B substituting for Si at the Σ3 (112)[1-10] symmetric tilt grain boundary in fluorite CoSi2, substituting for Si 2.2 Å from the boundary plane, one solute atom per 1.04 nm²; r2SCAN (remark: not checked against measurements); segregation energy from a substitutional site in bulk CoSi2 (negative if bound): -0.41 eV